First-principles data

At the r2SCAN meta-GGA level, Si<sub>Ga</sub>-O<sub>As</sub> in gallium monoarsenide (charge +2, Cs symmetry, local vibrational mode: the 4th highest of 4) shows a kinetic energy distribution (KED) fraction for the Si atom in the defect of 0.60, a kinetic energy distribution (KED) fraction for the O atom in the defect of 0.16, a mode KE fraction on one Ga (1.98 Å from defect O) of 0.10, a normalized kinetic energy distribution (KED) weight in the mode for a neighboring As atom 2.49 Å away from the defect's Si of 0.06 and an angle of the mode eigenvector to a ⟨111⟩ axis at the defect's silicon atom of 7 °.
At the ωB97M-V/SMD//B3LYP-D4 level, the second transition state in the aqueous oxidation of the Si-Si bond of SiH3-SiH3 (a cluster model of silicon) by H2O2 (6 further explicit waters, etchant at 1 mol/L, multistep oxidation; at this point: Si-O forms, Si-Si breaks, O-O breaks and 2 H transfers) shows a Si-Si Wiberg bond order (bond to the leaving group) of 0.69, an IAO charge on the central Si atom of 0.67 e and a charge of the departing Si atom in the intrinsic atomic orbital basis of 0.32 e.